diamond cubic Si [Fd-3m], S on Si's site next to Sn on Si's site, charge +1, spin 1/2, about C3v symmetry, nucleus: Si with 4 Si at 2.36 Å, 5.85 Å from the atom with the most spin, mean of 3 alike by r2SCAN on HSE06 geometries (remark: probably depends on the cell's size) → site spin magnetisation (Voronoi-cell integration) 0.005 electrons
bixbyite In2O3, (Sn_In + N_O) complex, charge +1, spin 1/2, on the In site with 6 O at a mean 2.18 Å, about C1 symmetry, nucleus: In with 5 O at 2.13 to 2.33 Å and 1 N at 2.22 Å, 2.22 Å from the atom with the most spin by HSE06 hybrid DFT → site spin magnetisation (Voronoi-cell integration) -0.006 electrons, net s-electron spin within the atom's projector augmented-wave sphere -0.006 electrons, net p-electron spin within the atom's projector augmented-wave sphere -0.006 electrons, atomic d spin population ρ_d (PAW sphere) 0.001 electrons
ferroelectric orthorhombic HfO2, (H_i + Al_Hf) complex, charge -1, spin 1/2, about C1 symmetry, nucleus: Hf with 7 O at 2.05 to 2.23 Å, 3.44 Å from the atom with the most spin by HSE06 hybrid DFT (remark: this charge is never the stable one; the electron may be partly the host's own) → site spin magnetisation (Voronoi-cell integration) 0.018 electrons, net s-electron spin within the atom's projector augmented-wave sphere 0.001 electrons, atomic d spin population ρ_d (PAW sphere) 0.017 electrons
HfSiO4 [I41/amd], Mn on Hf's site, charge -2, spin 5/2, about D2d symmetry, nucleus: Mn with 8 O at 2.17 to 2.42 Å, part of the defect and with the most spin by r2SCAN on HSE06 geometries → site spin magnetisation (Voronoi-cell integration) 4.660 electrons
theta-Al2O3 [C2/m], F on O's site next to F on O's site, charge -1, spin 1/2, on the O site with 3 Al at a mean 1.83 Å and the O site with 3 Al at a mean 1.79 Å, about C1 symmetry, nucleus: F with 3 Al at 1.96 to 2.02 Å and 1 F at 2.14 Å, part of the defect, 1.98 Å from the atom with the most spin by r2SCAN on HSE06 geometries → site spin magnetisation (Voronoi-cell integration) 0.028 electrons
cubic diamond (C), (C_i + Al_C) complex, charge 0, spin 1/2, about C1 symmetry, nucleus: C with 4 C at 1.49 to 1.55 Å, 2.24 Å from the atom with the most spin by r2SCAN on HSE06 geometries → site spin magnetisation (Voronoi-cell integration) 0.031 electrons
4H-SiC [P63mc], vanadium (V, which isn't a vacancy) on Si's site next to interstitial F, 4H polytype, charge +1, spin 1/2, on the quasi-cubic site of Si, about C1 symmetry, nucleus: C with 4 Si at 1.96 to 1.98 Å and 1 V at 2.14 Å, 2.14 Å from the atom with the most spin by r2SCAN on HSE06 geometries → site spin magnetisation (Voronoi-cell integration) 0.039 electrons
rutile SnO2, Cd_Sn, charge 0, spin 1, about D2h symmetry, nucleus: Sn with 6 O at 2.06 to 2.07 Å, 4.21 Å from the atom with the most spin, mean of 8 alike by PBEsol on HSE06 geometries → site spin magnetisation (Voronoi-cell integration) 0.000 electrons
alpha-quartz SiO2 [P3221], Al on Si's site next to interstitial Li, charge -1, spin 1/2, about C1 symmetry, nucleus: Si with 4 O at 1.65 to 1.73 Å, with the most spin by r2SCAN on HSE06 geometries (remark: this charge is never the stable one) → site spin magnetisation (Voronoi-cell integration) 0.309 electrons
zinc-blende GaAs [F-43m], Be on Ga's site next to O on As's site, charge -1, spin 1/2, about Cs symmetry, nucleus: Ga with 4 As at 2.45 to 2.46 Å, 4.05 Å from the atom with the most spin, mean of 2 alike by PBEsol on HSE06 geometries (remark: this charge is never the stable one) → site spin magnetisation (Voronoi-cell integration) 0.024 electrons
hexagonal La2O3, Mn_La, charge 0, spin 2, about C1 symmetry, nucleus: La with 7 O at 2.36 to 2.75 Å, 4.03 Å from the atom with the most spin, mean of 2 alike by DD-PBE0 on HSE06 geometries → site spin magnetisation (Voronoi-cell integration) 0.003 electrons
cubic Y2O3 [Ia-3, cubic], Ni_Y, charge -2, spin 1/2, on the Y site with 6 O at a mean 2.28 Å, about C1 symmetry, nucleus: Y with 6 O at 2.22 to 2.33 Å, 3.24 Å from the atom with the most spin by HSE06 hybrid DFT → site spin magnetisation (Voronoi-cell integration) -0.012 electrons, net s-electron spin within the atom's projector augmented-wave sphere -0.001 electrons, net p-electron spin within the atom's projector augmented-wave sphere -0.002 electrons, atomic d spin population ρ_d (PAW sphere) -0.007 electrons
cubic InP [F-43m, cubic], P_In, charge +1, spin 1/2, about C3v symmetry, nucleus: In with 4 P at 2.56 to 2.57 Å, 10.51 Å from the atom with the most spin, mean of 3 alike by PBEsol on HSE06 geometries (remark: its structure isn't quite that of the measured centre) → site spin magnetisation (Voronoi-cell integration) 0.004 electrons
wurtzite AlN [P6_3mc, hexagonal], (O_N + Ge_Al) complex, charge +1, spin 1/2, about Cs symmetry, nucleus: Al with 4 N at 1.87 to 1.90 Å, 3.09 Å from the atom with the most spin, mean of 2 alike by HSE06 hybrid DFT (remark: this charge is never the stable one) → site spin magnetisation (Voronoi-cell integration) 0.012 electrons, net s-electron spin within the atom's projector augmented-wave sphere 0.002 electrons, net p-electron spin within the atom's projector augmented-wave sphere 0.003 electrons, atomic d spin population ρ_d (PAW sphere) 0.002 electrons
zincblende SiGe, Cd_Si, an ordered alloy, charge 0, spin 1, about C3v symmetry, nucleus: Ge with 3 Si at 2.37 Å and 1 Cd at 2.50 Å, 4.21 Å from the atom with the most spin by HSE06 hybrid DFT (remark: the ground state is unsure; probably depends on the cell's size) → site spin magnetisation (Voronoi-cell integration) 0.008 electrons, net s-electron spin within the atom's projector augmented-wave sphere -0.002 electrons, net p-electron spin within the atom's projector augmented-wave sphere 0.003 electrons, atomic d spin population ρ_d (PAW sphere) 0.004 electrons
monoclinic ZrO2, Mn_Zr, charge 0, spin 3/2, about C1 symmetry, nucleus: Mn with 6 O at 1.84 to 2.16 Å, part of the defect and with the most spin by DD-PBE0 on HSE06 geometries → site spin magnetisation (Voronoi-cell integration) 3.034 electrons
β-Si3N4, (Ti_Si + Si_N) complex, charge +3, spin 1, on the N site with 3 Si at a mean 1.74 Å, about Cs symmetry, nucleus: Si with 4 N at 1.70 to 1.76 Å, 2.8 Å from the atom with the most spin by PBEsol on HSE06 geometries → site spin magnetisation (Voronoi-cell integration) 0.012 electrons
HfZrO4 [Pc, monoclinic], Pt_Hf, polar orthorhombic phase, Hf and Zr in alternate (001) planes, charge +1, spin 1/2, about C1 symmetry, nucleus: Zr with 7 O at 2.01 to 2.38 Å, 2.38 Å from the atom with the most spin by DD-PBE0 on HSE06 geometries → site spin magnetisation (Voronoi-cell integration) -0.006 electrons
wurtzite GaN [P63mc], Mg on Ga's site next to P on N's site, charge 0, spin 1/2, about C3v symmetry, nucleus: P with 3 Ga at 2.23 Å and 1 Mg at 2.49 Å, part of the defect and with the most spin by r2SCAN on HSE06 geometries → site spin magnetisation (Voronoi-cell integration) 0.492 electrons
diamond-cubic Ge [Fd-3m], Mn on Ge's site, at the measured lattice, charge -1, spin 2, about Cs symmetry, nucleus: Ge with 4 Ge at 2.43 to 2.46 Å, 4.01 Å from the atom with the most spin, mean of 2 alike by PBEsol on HSE06 geometries → site spin magnetisation (Voronoi-cell integration) 0.016 electrons
β-Ga2O3 [C2/m, monoclinic], Li_Ga, charge +1, spin 3/2, on the Ga site with 4 O at a mean 1.84 Å, about Cs symmetry, nucleus: Ga with 6 O at 1.93 to 2.06 Å, 4.39 Å from the atom with the most spin, mean of 2 alike by PBEsol on HSE06 geometries (remark: the ground state is unsure) → site spin magnetisation (Voronoi-cell integration) -0.005 electrons
zincblende GaP, (Zn_Ga + Cd_Ga) complex, charge -1, spin 1/2, about Cs symmetry, nucleus: P with 2 Ga at 2.31 Å, 1 Zn at 2.36 Å and 1 Cd at 2.55 Å, with the most spin by HSE06 hybrid DFT → site spin magnetisation (Voronoi-cell integration) 0.322 electrons, net s-electron spin within the atom's projector augmented-wave sphere 0.006 electrons, net p-electron spin within the atom's projector augmented-wave sphere 0.187 electrons